Simulation summary

Q: What does WC give for Pt2GeSi in Pmc21 (remark: doubtful: it includes the strain energy of another functional's geometry)?
A: The ΔE$_f$ is -0.59 eV/atom.